Computed values

HSE06 hybrid DFT gives Co on the Ti site in rutile (TiO2) (charge -2, spin 3/2, about D2h symmetry, nucleus: Co with 6 O at 2.05 to 2.08 Å, part of the defect and with the most spin) an atomic spin population (Voronoi partitioning) of 2.721 electrons, a local s-channel spin population (PAW-sphere projection) of 0.006 electrons, a spin-up minus spin-down p occupation in the atom's PAW sphere of 0.011 electrons and a d-orbital spin population in the atom's PAW sphere of 2.696 electrons.
PBE0-D3(BJ)/SMD//B3LYP-D4 with 12 explicit outer waters gives the loss of H⁺ from [Ru(C6H4O2)2(H2O)2]⁻ to give [Ru(C6H4O2)2(OH)(H2O)]²⁻ in aqueous solution (ligand, in any protonation state: catecholate) (remark: the same calculation in ωB97M-V/SMD missed its lab check; the method's mean absolute error on like measurements is 2.2 log units) an acid ionization constant (pK_a) at 25 °C of 7.7.
CCSD(T)-corrected RPA+rSE//r2SCAN+rVV10 predicts that RuO4 adsorbed on α-cristobalite SiO2(101) with 4.9 F per nm² (coverage 0.61 per nm², intact) (remark: not checked against measurements) has an electronic adsorption energy ΔE_ads, exothermic negative of -0.34 eV.
r2SCAN+rVV10 predicts that the reaction SiH4(g) + Cl* → SiH3* + HCl(g) (exchange with a surface group; the two bonds swap partners) at a surface Si atom on (111)-oriented Si surface capped with Cl atoms (lateral cell size 1.15 nm²) has a ΔE_ZPE for the forward barrier from the adsorbed state of -0.07 eV, a zero-point energy of the transition state relative to that of the isolated reactants of -0.05 eV, a change in zero-point energy upon adsorption, before any reaction of 0.02 eV and a ΔE_ZPE of reaction, separated products minus separated reactants of -0.01 eV.
HSE06 on r2SCAN geometries gives an O atom (bonded to 4 Zn; 3.14 Å from the defect) at an O vacancy holding one H (charge -1; as H on metal; the missing O was bonded to 1 In, 1 Ga and 2 Zn; nearest metals In at 2.0 Å, Zn at 2.0 Å, Zn at 2.1 Å, Ga at 2.2 Å and Zn at 3.4 Å) in amorphous mixed oxide of indium, gallium and zinc in the atomic proportions 1:1:2 (remark: such values missed their lab check; a learned potential made the glass; metals trap two of the electrons, and in HSE06 such forms are almost never as stable as charge +1) a C_Q (e²qQ/h) of ¹⁷O of -1.23 MHz.
harmonic transition-state theory on r2SCAN+rVV10//rev-vdW-DF2 gives the reaction Al(iPr-amd)(CH3)2* → Al(CH3)2* + iPr-amd* on Cu(111) (iPr-amd: N,N'-diisopropylacetamidinate) (remark: the same calculation in rev-vdW-DF2 missed its lab check on barriers) a log10 of the reactive sticking probability at 300 °C of -2.4.
G0W0@ωB97X-D3(BJ)//ωB97X-D3(BJ) predicts that gaseous Mo(PF3)5 (name: pentakis(trifluorophosphine)molybdenum) (remark: not checked against measurements) has an ionization energy of occupied level 19, counted from the highest, degenerate levels grouped of 22.8 eV, an ionization energy of occupied level 20, counted from the highest, degenerate levels grouped of 38.4 eV and an ionization energy of occupied level 21, counted from the highest, degenerate levels grouped of 39.9 eV.
HSE06 hybrid DFT gives H_i close to the Si(001)–HfSiO4 boundary (3.7 Å into the Si from interface 1, the upper (001) face of Si against HfSiO4, bonded to 2 Si at charge +1, bonded to 1 Si at charge -1) (remark: one site in one model; its depth differs with its charge; this method missed its lab check; includes rebonding) a ΔQ (+1/-1) of 5.9 amu^½ Å.
r2SCAN+rVV10 on rev-vdW-DF2 geometries gives an ordered monolayer of the sulfonic acid C10H5F17O3S (R-SO3H → RSO3* + ½ H2, R = 1H,1H,2H,2H-perfluorodecyl) on uncoated TiN(100) substrate (3.2 molecules per square nanometre, with 2 in the computational cell) (remark: not checked against measurements) a grafting energy per molecule from the vapour onto the ungrafted surface (favourable when negative) of -3.83 eV and a bare-substrate work function of 2.79 eV.
r2SCAN meta-GGA gives interstitial boron paired with off-centre substitutional fluorine on the molybdenum site in cubic Mo in Im-3m, cubic (supercell of 108 sites, d(B–F) = 1.47 Å, no host neighbors in common, CN(B–Mo) = 5, CN(F–Mo) = 5) a change in total relaxation volume on association of the two defects of -7.2 Å3, a greatest distance moved by a host atom of 0.10 Å, a Bader charge on B of -0.11 e, a shortest B-Mo interatomic distance of 2.33 Å, a Bader charge on F of -0.95 e and a shortest F-Mo interatomic distance of 2.48 Å.
DFT (PBEsol) gives Ni at the Σ3 (112)[1-10] symmetric tilt grain boundary in fcc Al (1.28 solute atoms per nm²) (remark: the same calculation in r2SCAN missed its lab check) a most negative segregation energy among the sites, from the most stable site in bulk Al (negative = attractive) of -0.67 eV.
ωB97M-V/SMD//B3LYP-D4 gives the aqueous cleavage of the Si-N bond of Si(SiH3)2(NH2)-NHSiH3 (a cluster model of silicon-rich nitride) by HF with H3O⁺ (3 more waters included explicitly, 1 mol dm⁻³ etchant with its components already associated, proceeds associatively) (remark: this method missed its lab check) an electronic energy ΔE of the prereaction complex referenced to the free reactants of -93.1 kJ/mol, an electronic energy ΔE of transition state 1 (2 hydrogen transfers and Si–F bond formation) referenced to the free reactants of -81.3 kJ/mol, a ΔE_elec of the first intermediate (adduct) vs. separated reactants of -124.1 kJ/mol, an electronic energy of the second saddle point (H transfer) relative to the separated-reactant asymptote of -115.1 kJ/mol, a ΔEel(separated reactants → adduct IM2) of -137.5 kJ/mol and an E_elec(PC) rel. to isolated reactants of -174.3 kJ/mol.
rev-vdW-DF2 gives Cu(P(CH3)3)(acac) adsorbed on Al-terminated θ-CuAl2(001) precovered with 1.6 acac per nm² (1.83 nm² cell, acac: acetylacetonate) (remark: this method missed its lab check on clean surfaces; the surface itself rearranges; an adsorbed state may be short-lived; it may split as it lands) an adsorbate binding energy (negative = attractive) of -3.71 eV.
rev-vdW-DF2 gives the band of the Si-N stretch of NH2 bonded to Si (3 modes per cell) at the reacting site before the step N-H* + RuCp2 → N-Ru(C5H5)* + CpH on β-Si3N4(0001) functionalized with NH2 at 6.0/nm² and NH at 6.0/nm² (A_cell = 1.5 nm²) (remark: not checked against measurements) an IIR per cell (E ⊥ surface) of 62 km/mol.
BEEF-vdW on rescaled rev-vdW-DF2 geometries predicts that outward P diffusion at Mo3Si(110) (Si-terminated) (absorbed P (up to 2.15 Å deep) to adsorbed, each in its lowest-energy site, 1.5 atoms/nm²) (remark: not checked against measurements; a host atom moved far off its site; metastable, as a structure with a displaced host atom lies lower; the saddle leads to a state with a displaced host atom; not the effective barrier, as the route passes a lower minimum that would trap the atom) has an ETS − EIS without zero-point energy of 0.15 eV.
r2SCAN meta-GGA gives a monolayer of PbSe isostructural with SnS (relaxed from a polar initial structure) (remark: not checked against measurements; it has no polar well) a computed band gap of 1.70 eV.
r2SCAN ΔSCF on r2SCAN+rVV10 geometries gives a Hf atom (in C6H18HfN3; bonded to 3 N, and to 2 O of the surface) of the adsorbed product of the step Hf(NMe2)4 → Hf(NMe2)3* + NMe2* on beta-Ga2O3 (010) (clean surface) (areal coverage of 0.73 per square nanometer) (remark: not checked against measurements; the surface is metastable, as it has a lower form; the product may have lower forms; less sure for a transition metal in a compound) a ΔBE(Hf 4f7/2) vs. Hf bound to 4 N in Hf(NMe2)4(g) of 1.73 eV, a ΔEIS(Hf 4f7/2) relative to Hf bonded to 4 N in gaseous Hf(NMe2)4 of 2.56 eV and a final-state (screening) contribution to the Hf 4f7/2 core-level shift relative to Hf bonded to 4 N in gaseous Hf(NMe2)4 of -0.83 eV.
r2SCAN+rVV10 predicts that FE Hf0.5Zr0.5O2(111) (Pca2_1) between (111)-oriented platinum plates with no voltage across them (6 cation planes thick, ordered alloy, fcc Pt strained to fit the film, abrupt single-domain model, polarization counted from cubic fluorite, with 1/2 O removed and 1/2 N added for each outermost cation at its top interface, polarized away from the top interface, planes counted from the interface that the polarization points away from) (remark: not checked against measurements) has a polar cation–anion offset (out of plane, cation plane no. 2) of 0.17 Å, a polar cation–anion offset (out of plane, cation plane no. 3) of 0.18 Å, a polar cation–anion offset (out of plane, cation plane no. 4) of 0.18 Å, a polar cation–anion offset (out of plane, cation plane no. 5) of 0.18 Å and a polar cation–anion offset (out of plane, cation plane no. 6) of 0.24 Å.
DD-PBE0 on HSE06 geometries predicts that a substitutional Ga atom in cubic C in Fd-3m, cubic (0 charge state, S = 1/2, near-C3v symmetry) has a summed spin population Σρ(C) of 0.92 electrons and a summed spin population Σρ(Ga) of 0.08 electrons.
PBEsol ΔSCF on r2SCAN+rVV10 geometries predicts that a surface Ta atom (bonded to 3 N, and to O of the adsorbate; level with the adsorbate-free surface's top heavy atom; one of 6 alike) beside reacted RuO4 (split into Ru (on Ta) and 4 × O (on Ta)) on bare θ-TaN(0001), ending in Ta (areal coverage of 1.12 per square nanometer) (remark: its lab check passed, but had no case like this; the surface is metastable, as it has a lower form; other products may be lower) has a Ta 4f7/2 CLS relative to the substrate component of -0.35 eV.
HSE06 on r2SCAN geometries gives Fe substituting for Ga at the Sb core of a 30° Shockley partial in cubic gallium antimonide (GaSb) in F-43m, cubic (Burgers vector 1/6⟨112⟩, line along ⟨110⟩, glide plane (111), core structure: glide set, with its core atoms paired along the line, one defect per 17.3 Å of line) (remark: the same calculation in r2SCAN missed its lab check in Si; includes the potential of a charged line, which depends on the cell; an electronic state is unsure) a defect–dislocation binding energy for q = -1, positive for attraction of 0.45 eV.
ωB97M-V//ωB97X-D3(BJ) gives the gas-phase dissociation Pt(MeCp)HMe2 → PtHMe2 + MeCp (remark: not checked against measurements) a bond dissociation energy at 0 K of 3.36 eV.
r2SCAN+rVV10 gives Pbca-Hf0.5Zr0.5O2 (antipolar orthorhombic polymorph) (lattice-matched to the polar phase's (101) plane under -1% biaxial strain, own minimum-energy orientation, cation disorder from a single Hf16Zr16O64 SQS) (remark: not checked against measurements) an energy above the polar Pca2_1 film of -21.1 meV per formula unit.
r2SCAN on r2SCAN+rVV10 geometries gives a surface O atom (bonded to Zn, and to Si of the adsorbate; accepting 2 H bonds from O; 0.1 Å above the adsorbate-free surface's top heavy atom) beside the adsorbed product of the step O-H* + SiH2(NEt2)2 → O-SiH2(NEt2)* + HNEt2 on hydroxylated wurtzite ZnO(10-10) with 3.0 on-top OH, 3.0 μ-OH and 3.0 H2O per square nanometre (areal coverage of 0.75 per square nanometer) (remark: the product may have lower forms) an O Bader charge (ground state) of -1.50 e and a Q_Bader of O (final state, incl. core-hole charge) of -0.90 e.